Relaxed structures from a DFT study of Ti at the coincidence interface of W(001) with TiN(001)

They can include metastable forms and reference structures, such as a clean host or a free molecule. Learned potentials proposed many of the starting structures, and made any amorphous part.

A periodic cell (N36Ti37W70), relaxed in r2SCAN with the first 26 atoms held:
143
Lattice="6.3378 6.3378 0 -6.3378 6.3378 0 -0.3245 -0.1591 23.2528" pbc="T T T"
N -2.118 2.062 18.87
N -2.119 6.201 18.91
Ti 0.068 2.067 19.05
Ti -2.116 4.141 18.964
Ti 2.026 4.206 18.97
Ti -4.272 6.193 19.004
Ti 0.036 6.19 19.003
Ti 2.041 8.398 19.037
Ti 0.068 10.536 18.996
N -4.201 4.13 19.093
N -0.037 4.132 19.072
Ti 4.22 6.175 19.131
N -6.37 6.317 19.1
N 2.133 6.314 19.102
N -4.193 8.297 19.132
N -0.04 8.288 19.119
Ti -2.117 8.389 19.137
N -2.12 10.441 19.359
W -0.519 0.673 21.23
W -3.765 3.986 21.232
W -0.496 3.985 21.228
W 2.596 7.008 21.234
W -3.68 7.329 21.275
W -0.574 7.338 21.261
W 2.849 3.907 21.353
W -0.785 10.265 21.368
W -0.22 0.977 1.13
W -3.384 4.138 1.121
W -0.234 4.137 1.119
W -3.402 7.29 1.14
W -0.213 7.292 1.138
W 2.94 7.317 1.132
W 2.931 4.141 1.154
W -0.211 10.48 1.157
W -1.809 2.558 2.683
W 1.354 2.553 2.705
W -4.976 5.724 2.708
W -1.81 5.717 2.69
W 1.358 5.724 2.703
W 4.528 5.731 2.726
W -1.81 8.889 2.739
W 1.366 8.893 2.708
W -0.225 0.97 4.286
W -3.393 4.141 4.287
W -0.222 4.139 4.284
W 2.945 4.14 4.294
W -3.396 7.307 4.293
W -0.225 7.309 4.291
W 2.944 7.311 4.297
W -0.225 10.478 4.299
W -1.808 2.555 5.851
W 1.366 2.551 5.88
W -4.983 5.723 5.885
W -1.808 5.729 5.859
W 1.364 5.729 5.866
W 4.525 5.726 5.903
W -1.81 8.897 5.901
W 1.356 8.895 5.884
W -0.222 0.972 7.443
W -3.395 4.138 7.44
W -0.222 4.157 7.423
W -0.216 7.318 7.446
W -0.233 10.48 7.447
W 2.941 4.141 7.45
W -3.388 7.298 7.461
W 2.937 7.316 7.467
W -1.781 2.571 8.988
W -1.776 5.701 8.989
Ti 1.333 2.583 9.092
W -4.99 5.723 9.082
W 1.353 5.72 9.057
W 4.512 5.745 9.095
W -1.838 8.882 9.092
W 1.339 8.929 9.081
W -0.229 10.479 10.536
W -0.318 1.149 10.571
W -3.054 4.15 10.554
W 2.855 4.179 10.563
W -0.287 7.098 10.563
W -3.418 7.167 10.581
W 2.877 7.469 10.578
N -2.18 4.127 12.529
N -0.044 1.969 12.558
Ti -0.03 4.13 12.583
N 2.139 4.127 12.605
N -0.041 6.286 12.561
Ti -2.098 2.05 12.682
Ti -2.099 6.2 12.686
Ti 2.039 6.173 12.689
N -4.192 6.311 12.679
N 2.152 8.283 12.675
Ti -4.308 8.419 12.693
N -0.016 10.463 12.692
Ti -4.308 4.122 12.788
Ti -6.308 6.173 12.79
N -2.107 8.377 12.823
Ti 0.039 8.418 12.787
Ti -2.068 10.461 12.805
N 4.243 6.199 12.851
Ti -0.011 2.015 14.736
Ti -2.132 4.129 14.723
N -0.013 4.129 14.689
Ti -0.014 6.244 14.744
N -2.114 2.028 14.786
N -4.229 4.129 14.817
Ti 2.106 4.131 14.801
N -2.114 6.229 14.789
N 2.095 6.234 14.823
Ti -4.195 6.278 14.788
Ti 4.189 6.277 14.795
Ti -2.151 8.318 14.792
N -0.007 8.348 14.849
Ti 2.142 8.317 14.781
N -4.244 8.364 14.826
N -6.343 6.25 14.85
N -2.123 10.464 14.878
Ti -0.013 10.464 14.859
N 0.006 2.026 16.91
Ti -4.216 4.118 16.904
N -2.115 4.132 16.876
Ti -0.022 4.118 16.866
N 2.104 4.131 16.916
N -4.231 6.249 16.916
N -0.004 6.241 16.896
Ti -2.115 6.293 16.95
N 2.097 8.354 16.923
N -0.009 10.468 16.95
Ti -2.109 1.984 16.963
N 4.221 6.224 16.975
Ti -6.37 6.28 16.961
Ti 2.131 6.267 16.97
Ti -0.042 8.342 16.974
Ti -4.203 8.357 16.985
N -2.118 8.374 16.982
Ti -2.123 10.457 17.015
W -2.132 2.386 22.721
W -2.13 5.566 22.726
W 1.025 5.553 22.749
W 1.019 2.395 22.766
W -5.289 5.552 22.754
W 4.202 5.591 22.841
W 1.054 8.736 22.767
W -2.132 8.705 22.904

A slab (N36Ti37W71), relaxed in r2SCAN with the first 26 atoms held:
144
Lattice="6.3378 6.3378 0 -6.3378 6.3378 0 0 0 34.14" pbc="T T F"
N 4.22 8.4 12.74
Ti -2.116 4.141 12.835
Ti 2.026 4.206 12.84
N -2.119 6.201 12.781
Ti 0.068 2.067 12.921
N -0.037 4.132 12.942
Ti -4.272 6.193 12.874
Ti 0.036 6.19 12.873
Ti 2.041 8.398 12.907
Ti 0.068 10.536 12.866
Ti 4.22 6.175 13.001
N 2.133 6.314 12.973
N 6.306 6.317 12.971
N -4.193 8.297 13.003
N -0.04 8.288 12.989
Ti -2.117 8.389 13.007
N 2.137 10.468 12.963
N -2.12 10.441 13.229
W -0.519 0.673 15.1
W -3.765 3.986 15.102
W -0.496 3.985 15.098
W 2.596 7.008 15.104
W -3.68 7.329 15.145
W -0.574 7.338 15.132
W 2.849 3.907 15.223
W -0.785 10.265 15.238
N -0.006 2.019 6.499
N -2.119 4.13 6.495
N 2.115 4.128 6.529
N -4.228 6.247 6.506
N -0.008 6.248 6.504
N 4.22 6.245 6.501
N -2.118 8.356 6.508
N 2.109 8.357 6.502
N -0.012 10.467 6.53
Ti 4.22 8.356 6.644
Ti -0.005 4.13 6.667
Ti -2.118 6.246 6.653
Ti 2.112 6.245 6.678
Ti -4.227 8.355 6.68
Ti -0.009 8.356 6.681
Ti -2.118 10.469 6.691
Ti 2.108 10.469 6.669
Ti -0.009 12.582 6.679
N -2.118 6.246 8.644
N 4.22 8.356 8.639
Ti 0.002 2.018 8.666
Ti -2.118 4.135 8.657
N -0.006 4.129 8.655
Ti 2.105 4.136 8.712
Ti -4.238 6.242 8.677
Ti 0.003 6.241 8.675
N 2.113 6.248 8.68
Ti 4.22 6.242 8.659
N -4.227 8.359 8.684
Ti -2.118 8.358 8.667
N -0.009 8.359 8.685
Ti 2.101 8.357 8.668
N -2.118 10.47 8.699
Ti -0.002 10.473 8.713
N 2.107 10.468 8.658
N -0.01 12.584 8.683
Ti -0.018 4.121 10.746
N 0.006 2.024 10.804
N -2.119 4.132 10.767
N 2.114 4.133 10.808
N -4.233 6.245 10.794
N -0.003 6.246 10.791
N 4.22 6.23 10.836
Ti -2.118 6.288 10.802
Ti 2.136 6.276 10.796
Ti -4.197 8.348 10.82
Ti -0.041 8.347 10.816
Ti 4.223 8.325 10.817
N -2.118 8.373 10.848
N 2.097 8.361 10.803
Ti -2.116 10.46 10.843
N -0.012 10.47 10.82
Ti 2.116 10.46 10.755
Ti -0.033 12.614 10.8
W -2.132 2.384 16.593
W 1.019 2.395 16.636
W -5.288 5.552 16.623
W -2.129 5.564 16.599
W 1.024 5.552 16.618
W 1.055 8.735 16.637
W 4.203 5.59 16.711
W -2.131 8.705 16.777
W -3.706 3.976 18.247
W -0.558 3.976 18.248
W -0.543 0.817 18.257
W 2.607 3.98 18.28
W -3.725 7.129 18.267
W -0.537 7.129 18.264
W 2.616 7.154 18.259
W -0.533 10.319 18.284
W -2.131 2.395 19.81
W 1.03 2.39 19.829
W -5.297 5.56 19.831
W -2.131 5.553 19.817
W 1.035 5.561 19.829
W 4.206 5.568 19.846
W 1.044 8.728 19.831
W -2.131 8.728 19.862
W -0.547 0.807 21.417
W -3.715 3.974 21.416
W -0.548 3.975 21.419
W 2.619 3.975 21.423
W -3.714 7.145 21.425
W -0.546 7.141 21.418
W 2.623 7.146 21.424
W -0.545 10.315 21.426
W -2.13 2.391 22.992
W 1.038 2.393 22.999
W -5.297 5.563 23.003
W -2.129 5.559 22.995
W 1.036 5.558 22.996
W 4.205 5.561 23.007
W -2.13 8.73 23.011
W 1.04 8.727 23.001
W -0.556 0.798 24.579
W -3.723 3.966 24.579
W -0.536 3.985 24.602
W 2.606 3.968 24.575
W -0.553 7.127 24.574
W 2.623 7.145 24.597
W -3.699 7.159 24.588
W -0.533 10.326 24.578
W -2.105 2.416 26.156
W 1.025 2.372 26.181
W -2.148 5.547 26.179
W 4.187 5.534 26.177
W -5.273 5.587 26.177
W 1.049 5.571 26.198
W 1.013 8.709 26.175
W -2.098 8.762 26.169
W 2.491 3.819 27.614
W -0.702 7.015 27.613
W 5.597 6.962 27.648
W -3.523 7.334 27.646
W 2.442 10.118 27.647
W 2.819 7.343 27.658
W -0.351 10.506 27.658
Ti -0.449 4.076 27.772

A slab (N36Ti37W70), relaxed in r2SCAN with the first 26 atoms held:
143
Lattice="6.3378 6.3378 0 -6.3378 6.3378 0 0 0 34.14" pbc="T T F"
N 4.22 8.4 12.74
Ti -2.116 4.141 12.835
Ti 2.026 4.206 12.84
N -2.119 6.201 12.781
Ti 0.068 2.067 12.921
N -0.037 4.132 12.942
Ti -4.272 6.193 12.874
Ti 0.036 6.19 12.873
Ti 2.041 8.398 12.907
Ti 0.068 10.536 12.866
Ti 4.22 6.175 13.001
N 2.133 6.314 12.973
N 6.306 6.317 12.971
N -4.193 8.297 13.003
N -0.04 8.288 12.989
Ti -2.117 8.389 13.007
N 2.137 10.468 12.963
N -2.12 10.441 13.229
W -0.519 0.673 15.1
W -3.765 3.986 15.102
W -0.496 3.985 15.098
W 2.596 7.008 15.104
W -3.68 7.329 15.145
W -0.574 7.338 15.132
W 2.849 3.907 15.223
W -0.785 10.265 15.238
N -0.007 2.018 6.5
N -2.119 4.129 6.495
N 2.115 4.128 6.529
N -4.228 6.247 6.506
N -0.009 6.248 6.504
N 4.22 6.243 6.501
N -2.118 8.356 6.508
N 2.108 8.356 6.502
N -0.013 10.466 6.53
Ti 4.22 8.356 6.644
Ti -0.006 4.129 6.667
Ti -2.119 6.244 6.653
Ti 2.111 6.244 6.678
Ti -4.227 8.355 6.68
Ti -0.009 8.356 6.681
Ti -2.118 10.468 6.691
Ti 2.108 10.468 6.669
Ti -0.009 12.582 6.679
N -2.119 6.245 8.645
N 4.22 8.355 8.639
Ti 0.002 2.017 8.665
Ti -2.119 4.133 8.656
N -0.006 4.129 8.655
Ti 2.105 4.136 8.713
Ti -4.238 6.241 8.677
Ti 0.003 6.24 8.674
N 2.112 6.247 8.68
Ti 4.22 6.241 8.66
N -4.227 8.358 8.685
Ti -2.118 8.357 8.667
N -0.009 8.359 8.685
Ti 2.1 8.356 8.668
N -2.118 10.469 8.699
Ti -0.003 10.473 8.714
N 2.107 10.467 8.659
N -0.01 12.584 8.683
Ti -0.018 4.121 10.746
N 0.006 2.023 10.804
N -2.119 4.132 10.767
N 2.114 4.132 10.808
N -4.233 6.245 10.794
N -0.003 6.245 10.791
N 4.22 6.23 10.835
Ti -2.118 6.288 10.802
Ti 2.135 6.276 10.796
Ti -4.198 8.348 10.82
Ti -0.041 8.346 10.816
Ti 4.224 8.324 10.817
N -2.118 8.373 10.848
N 2.097 8.361 10.803
Ti -2.116 10.46 10.844
N -0.012 10.47 10.82
Ti 2.116 10.46 10.755
Ti -0.034 12.614 10.8
W -2.131 2.387 16.593
W 1.019 2.396 16.636
W -5.287 5.554 16.621
W -2.128 5.565 16.599
W 1.024 5.552 16.62
W 1.055 8.735 16.638
W 4.203 5.592 16.712
W -2.131 8.706 16.777
W -3.706 3.977 18.247
W -0.558 3.977 18.248
W -0.543 0.817 18.256
W 2.607 3.982 18.277
W -3.724 7.129 18.27
W -0.536 7.13 18.261
W 2.617 7.156 18.261
W -0.534 10.319 18.286
W -2.132 2.396 19.811
W 1.031 2.391 19.83
W -5.297 5.561 19.826
W -2.132 5.555 19.818
W 1.036 5.563 19.834
W 4.208 5.569 19.847
W 1.044 8.731 19.832
W -2.131 8.728 19.863
W -0.548 0.809 21.413
W -3.716 3.976 21.412
W -0.546 3.978 21.426
W 2.622 3.976 21.418
W -3.716 7.145 21.428
W -0.547 7.144 21.412
W 2.622 7.148 21.424
W -0.546 10.315 21.43
W -2.128 2.396 22.986
W 1.036 2.395 22.995
W -5.298 5.563 22.988
W -2.128 5.56 22.993
W 1.031 5.556 23.007
W 4.202 5.56 23.006
W -2.137 8.725 23.011
W 1.036 8.726 23.001
W -0.55 0.82 24.567
W -3.704 3.974 24.566
W -0.538 3.987 24.619
W 2.6 3.965 24.558
W -0.558 7.123 24.557
W 2.62 7.145 24.591
W -3.697 7.164 24.612
W -0.548 10.314 24.581
W -2.117 2.408 26.139
W -5.278 5.585 26.119
W 1.044 2.408 26.189
W 4.173 5.528 26.171
W -2.117 5.569 26.19
W 1.036 5.562 26.217
W -2.126 8.736 26.211
W 1.003 8.698 26.17
W 2.614 3.945 27.563
W 5.649 6.96 27.614
W -0.577 7.139 27.564
W 2.815 7.342 27.637
W 2.438 10.174 27.612
W -0.32 10.543 27.65
Ti -3.722 7.146 27.734

A slab (N36Ti37W70), relaxed in r2SCAN with the first 26 atoms held:
143
Lattice="6.3378 6.3378 0 -6.3378 6.3378 0 0 0 34.14" pbc="T T F"
N 4.22 8.4 12.74
Ti -2.116 4.141 12.835
Ti 2.026 4.206 12.84
N -2.119 6.201 12.781
Ti 0.068 2.067 12.921
N -0.037 4.132 12.942
Ti -4.272 6.193 12.874
Ti 0.036 6.19 12.873
Ti 2.041 8.398 12.907
Ti 0.068 10.536 12.866
Ti 4.22 6.175 13.001
N 2.133 6.314 12.973
N 6.306 6.317 12.971
N -4.193 8.297 13.003
N -0.04 8.288 12.989
Ti -2.117 8.389 13.007
N 2.137 10.468 12.963
N -2.12 10.441 13.229
W -0.519 0.673 15.1
W -3.765 3.986 15.102
W -0.496 3.985 15.098
W 2.596 7.008 15.104
W -3.68 7.329 15.145
W -0.574 7.338 15.132
W 2.849 3.907 15.223
W -0.785 10.265 15.238
N -0.006 2.019 6.5
N -2.118 4.13 6.495
N 2.115 4.129 6.529
N -4.228 6.247 6.506
N -0.008 6.248 6.504
N 4.22 6.244 6.5
N -2.118 8.357 6.508
N 2.109 8.357 6.502
N -0.012 10.467 6.53
Ti 4.22 8.357 6.644
Ti -0.006 4.13 6.667
Ti -2.119 6.245 6.652
Ti 2.112 6.245 6.678
Ti -4.227 8.356 6.68
Ti -0.009 8.356 6.681
Ti -2.117 10.47 6.69
Ti 2.108 10.469 6.669
Ti -0.009 12.583 6.679
N -2.118 6.246 8.645
N 4.22 8.356 8.639
Ti 0.002 2.018 8.665
Ti -2.118 4.134 8.656
N -0.006 4.13 8.655
Ti 2.105 4.136 8.713
Ti -4.238 6.241 8.677
Ti 0.003 6.241 8.674
N 2.113 6.247 8.68
Ti 4.221 6.242 8.659
N -4.227 8.359 8.685
Ti -2.118 8.358 8.667
N -0.009 8.359 8.685
Ti 2.1 8.357 8.668
N -2.117 10.47 8.699
Ti -0.002 10.474 8.714
N 2.108 10.468 8.659
N -0.01 12.584 8.683
Ti -0.018 4.121 10.746
N 0.007 2.024 10.804
N -2.119 4.133 10.767
N 2.114 4.133 10.808
N -4.233 6.245 10.794
N -0.003 6.246 10.791
N 4.22 6.23 10.835
Ti -2.118 6.288 10.802
Ti 2.136 6.277 10.796
Ti -4.198 8.348 10.82
Ti -0.041 8.347 10.816
Ti 4.224 8.325 10.817
N -2.118 8.374 10.847
N 2.097 8.361 10.803
Ti -2.116 10.46 10.844
N -0.012 10.47 10.819
Ti 2.116 10.46 10.755
Ti -0.034 12.614 10.8
W -2.131 2.385 16.594
W 1.019 2.395 16.637
W -5.287 5.553 16.623
W -2.129 5.564 16.599
W 1.024 5.551 16.62
W 1.055 8.735 16.637
W 4.202 5.591 16.711
W -2.131 8.705 16.777
W -3.707 3.976 18.247
W -0.558 3.975 18.248
W -0.544 0.816 18.256
W 2.606 3.979 18.278
W -3.725 7.127 18.268
W -0.538 7.128 18.261
W 2.616 7.154 18.262
W -0.535 10.317 18.285
W -2.133 2.394 19.813
W 1.03 2.389 19.832
W -5.299 5.558 19.831
W -2.133 5.553 19.819
W 1.035 5.56 19.832
W 4.206 5.566 19.846
W 1.042 8.728 19.83
W -2.132 8.726 19.862
W -0.549 0.805 21.414
W -3.718 3.973 21.413
W -0.549 3.974 21.42
W 2.62 3.973 21.418
W -3.719 7.141 21.425
W -0.548 7.141 21.413
W 2.622 7.146 21.429
W -0.548 10.312 21.425
W -2.129 2.393 22.991
W 1.034 2.392 22.999
W -5.302 5.558 22.995
W -2.13 5.556 22.997
W 1.033 5.556 23.004
W 4.204 5.558 23.001
W -2.134 8.726 23.01
W 1.036 8.726 22.996
W -0.548 0.808 24.569
W -3.714 3.974 24.569
W -0.539 3.984 24.607
W 2.603 3.964 24.557
W -3.71 7.147 24.589
W -0.558 7.124 24.557
W 2.625 7.147 24.601
W -0.552 10.308 24.587
W -2.104 2.419 26.147
W 1.048 2.395 26.201
W 4.183 5.535 26.171
W -5.291 5.569 26.172
W -2.126 5.57 26.201
W 1.036 5.558 26.206
W -2.134 8.727 26.2
W 1.012 8.705 26.169
W -0.67 0.676 27.591
W -3.846 3.85 27.59
W 2.625 3.964 27.562
W -3.706 7.152 27.579
W -0.554 7.151 27.562
W 2.811 7.333 27.637
Ti -0.443 10.418 27.769

A slab (N36Ti37W70), relaxed in r2SCAN with the first 26 atoms held:
143
Lattice="6.3378 6.3378 0 -6.3378 6.3378 0 0 0 34.14" pbc="T T F"
N 4.22 8.4 12.74
Ti -2.116 4.141 12.835
Ti 2.026 4.206 12.84
N -2.119 6.201 12.781
Ti 0.068 2.067 12.921
N -0.037 4.132 12.942
Ti -4.272 6.193 12.874
Ti 0.036 6.19 12.873
Ti 2.041 8.398 12.907
Ti 0.068 10.536 12.866
Ti 4.22 6.175 13.001
N 2.133 6.314 12.973
N 6.306 6.317 12.971
N -4.193 8.297 13.003
N -0.04 8.288 12.989
Ti -2.117 8.389 13.007
N 2.137 10.468 12.963
N -2.12 10.441 13.229
W -0.519 0.673 15.1
W -3.765 3.986 15.102
W -0.496 3.985 15.098
W 2.596 7.008 15.104
W -3.68 7.329 15.145
W -0.574 7.338 15.132
W 2.849 3.907 15.223
W -0.785 10.265 15.238
N -0.006 2.02 6.499
N -2.118 4.131 6.495
N 2.115 4.129 6.529
N -4.228 6.248 6.506
N -0.009 6.249 6.504
N 4.22 6.245 6.501
N -2.118 8.357 6.508
N 2.108 8.357 6.502
N -0.013 10.468 6.53
Ti 4.22 8.357 6.644
Ti -0.005 4.13 6.667
Ti -2.119 6.246 6.653
Ti 2.112 6.245 6.678
Ti -4.227 8.356 6.68
Ti -0.009 8.357 6.681
Ti -2.118 10.47 6.691
Ti 2.108 10.469 6.669
Ti -0.009 12.583 6.679
N -2.118 6.247 8.645
N 4.22 8.356 8.639
Ti 0.002 2.018 8.665
Ti -2.119 4.134 8.656
N -0.006 4.13 8.655
Ti 2.105 4.137 8.713
Ti -4.238 6.242 8.677
Ti 0.003 6.242 8.675
N 2.113 6.248 8.68
Ti 4.22 6.243 8.66
N -4.227 8.36 8.685
Ti -2.118 8.359 8.667
N -0.009 8.36 8.684
Ti 2.101 8.357 8.668
N -2.117 10.47 8.699
Ti -0.002 10.474 8.714
N 2.107 10.469 8.659
N -0.01 12.585 8.683
Ti -0.018 4.121 10.746
N 0.006 2.024 10.804
N -2.119 4.133 10.767
N 2.114 4.133 10.808
N -4.233 6.245 10.794
N -0.003 6.246 10.791
N 4.22 6.23 10.835
Ti -2.118 6.289 10.802
Ti 2.135 6.277 10.796
Ti -4.198 8.348 10.82
Ti -0.041 8.347 10.816
Ti 4.224 8.325 10.817
N -2.118 8.374 10.848
N 2.097 8.361 10.803
Ti -2.116 10.46 10.844
N -0.012 10.47 10.82
Ti 2.116 10.46 10.755
Ti -0.034 12.614 10.801
W -2.129 2.385 16.594
W 1.019 2.395 16.637
W -5.287 5.553 16.624
W -2.129 5.563 16.597
W 1.024 5.552 16.619
W 1.056 8.735 16.635
W 4.202 5.591 16.712
W -2.13 8.704 16.777
W -3.707 3.976 18.247
W -0.558 3.975 18.249
W -0.542 0.815 18.254
W 2.607 3.978 18.277
W -3.725 7.128 18.269
W -0.537 7.129 18.263
W 2.617 7.153 18.261
W -0.534 10.318 18.286
W -2.133 2.394 19.812
W 1.032 2.388 19.835
W -5.297 5.558 19.832
W -2.132 5.553 19.816
W 1.035 5.559 19.828
W 4.207 5.566 19.848
W 1.044 8.728 19.826
W -2.13 8.725 19.863
W -0.549 0.807 21.41
W -3.717 3.975 21.413
W -0.547 3.972 21.427
W 2.621 3.976 21.418
W -3.718 7.142 21.426
W -0.547 7.142 21.417
W 2.622 7.144 21.425
W -0.547 10.312 21.43
W -2.128 2.391 22.993
W 1.031 2.395 23.008
W -5.303 5.562 23.002
W -2.129 5.555 22.987
W 1.035 5.555 22.994
W 4.2 5.564 23.006
W -2.135 8.728 23.012
W 1.04 8.725 22.987
W -0.56 0.827 24.557
W -3.705 3.977 24.567
W -0.539 3.964 24.62
W 2.6 3.986 24.558
W -3.718 7.143 24.591
W -0.55 7.13 24.568
W 2.64 7.124 24.613
W -0.548 10.312 24.582
W -2.118 5.543 26.14
W 1.059 8.704 26.118
W -2.118 2.382 26.19
W 1.036 2.387 26.218
W 1.043 5.543 26.19
W -5.336 5.592 26.17
W 4.211 5.552 26.211
W -2.166 8.762 26.172
W -0.579 0.813 27.565
W 2.613 4.008 27.564
W -3.901 4.116 27.613
W -3.525 6.947 27.639
W -0.689 7.332 27.615
Ti 2.61 7.142 27.733
W -0.319 10.083 27.652

A slab (N36Ti37W71), relaxed in r2SCAN with the first 26 atoms held:
144
Lattice="6.3378 6.3378 0 -6.3378 6.3378 0 0 0 34.14" pbc="T T F"
N 4.22 8.4 12.74
Ti -2.116 4.141 12.835
Ti 2.026 4.206 12.84
N -2.119 6.201 12.781
Ti 0.068 2.067 12.921
N -0.037 4.132 12.942
Ti -4.272 6.193 12.874
Ti 0.036 6.19 12.873
Ti 2.041 8.398 12.907
Ti 0.068 10.536 12.866
Ti 4.22 6.175 13.001
N 2.133 6.314 12.973
N 6.306 6.317 12.971
N -4.193 8.297 13.003
N -0.04 8.288 12.989
Ti -2.117 8.389 13.007
N 2.137 10.468 12.963
N -2.12 10.441 13.229
W -0.519 0.673 15.1
W -3.765 3.986 15.102
W -0.496 3.985 15.098
W 2.596 7.008 15.104
W -3.68 7.329 15.145
W -0.574 7.338 15.132
W 2.849 3.907 15.223
W -0.785 10.265 15.238
Ti -0.035 10.466 4.734
N -0.007 2.028 6.492
N -2.112 4.131 6.489
N 2.102 4.129 6.518
N -0.009 6.238 6.495
N -4.211 6.265 6.527
N 4.202 6.262 6.527
N -2.135 8.339 6.533
N 2.126 8.34 6.524
Ti 4.129 4.129 6.62
Ti 6.327 6.334 6.616
Ti -0.013 8.265 6.615
N -0.012 10.469 6.572
Ti 2.192 10.469 6.609
Ti -0.007 4.131 6.669
Ti -2.13 6.25 6.658
Ti 2.117 6.254 6.681
Ti -4.223 8.346 6.683
Ti 4.209 8.351 6.651
N -2.121 6.247 8.648
N 4.217 8.354 8.643
Ti -0.01 10.47 8.63
Ti 0 2.016 8.669
Ti -2.124 4.133 8.662
N -0.006 4.131 8.656
Ti 2.113 4.135 8.715
Ti -4.254 6.226 8.681
Ti 0 6.246 8.677
N 2.113 6.249 8.681
Ti 4.233 6.227 8.668
N -4.226 8.358 8.687
Ti -2.106 8.375 8.676
N -0.01 8.357 8.68
Ti 2.084 8.373 8.674
N -2.122 10.47 8.696
N 2.106 10.469 8.656
N -0.01 12.585 8.678
Ti -0.018 4.121 10.743
N 0.005 2.019 10.801
N -2.124 4.133 10.766
N 2.117 4.133 10.805
N -4.232 6.247 10.794
N 4.218 6.23 10.836
Ti -2.118 6.291 10.803
N -0.004 6.251 10.788
Ti 2.132 6.276 10.798
Ti -4.2 8.349 10.821
Ti 4.223 8.323 10.818
N -2.12 8.374 10.848
Ti -0.042 8.355 10.83
N 2.098 8.36 10.803
N -0.013 10.471 10.806
Ti 2.106 10.46 10.768
Ti -0.033 12.608 10.813
Ti -2.109 10.46 10.869
W -2.131 2.386 16.593
W 1.019 2.395 16.636
W -5.288 5.553 16.624
W -2.129 5.565 16.6
W 1.024 5.552 16.619
W 1.054 8.734 16.638
W 4.202 5.592 16.712
W -2.131 8.705 16.778
W -3.707 3.977 18.247
W -0.558 3.976 18.247
W -0.543 0.816 18.257
W 2.606 3.981 18.277
W -3.725 7.128 18.266
W -0.537 7.129 18.261
W 2.616 7.155 18.26
W -0.534 10.319 18.283
W -2.133 2.395 19.811
W 1.03 2.39 19.831
W -5.299 5.56 19.831
W -2.133 5.554 19.819
W 1.035 5.561 19.833
W 4.207 5.568 19.847
W 1.043 8.729 19.832
W -2.131 8.728 19.864
W -0.55 0.807 21.415
W -3.717 3.974 21.413
W -0.548 3.976 21.421
W 2.621 3.975 21.417
W -3.716 7.145 21.419
W -0.547 7.143 21.412
W 2.621 7.146 21.425
W -0.547 10.314 21.422
W -2.131 2.392 22.988
W 1.031 2.395 22.999
W -5.3 5.561 23
W -2.128 5.555 22.997
W 1.031 5.555 23.007
W 4.201 5.56 23.007
W -2.134 8.727 23.013
W 1.037 8.724 23.002
W -0.553 0.819 24.573
W -3.705 3.97 24.572
W -0.542 3.982 24.613
W 2.599 3.964 24.555
W -0.559 7.122 24.555
W 2.619 7.142 24.597
W -3.698 7.161 24.574
W -0.548 10.312 24.571
W -2.112 2.412 26.148
W -5.272 5.591 26.145
W 1.053 2.394 26.198
W 4.171 5.52 26.169
W -2.129 5.576 26.198
W 1.028 5.552 26.218
W -2.133 8.729 26.214
W 0.996 8.695 26.167
W 2.609 3.948 27.571
W 5.628 6.955 27.629
W -0.574 7.136 27.571
W -3.694 7.161 27.584
W 2.811 7.339 27.644
W 2.431 10.155 27.629
W -0.34 10.519 27.64
